First-principles data

## Si (Fd3̄m), Zr substituting for Si at the (111) coherent twin boundary, charge q = 0, vs. the same site in the bulk crystal
PBEsol on rescaled r2SCAN geometries (VASP) results
remark: not checked against measurements; a lower structure may be missing
segregation energy in a hexagonally stacked layer 1.2 Å from the fault centre: 0.312 eV
segregation energy in a cubic-stacked layer 2.0 Å from the fault centre: -0.577 eV

## Au (Fm3̄m), Cd substituting for Au at the (111) coherent twin boundary, referenced to the corresponding site in the bulk crystal
RPBE on rescaled r2SCAN geometries (VASP) results
remark: not checked against measurements
segregation energy in a hexagonally stacked layer 0.0 Å from the fault centre: -0.022 eV
segregation energy in a cubic-stacked layer 2.4 Å from the fault centre: -0.014 eV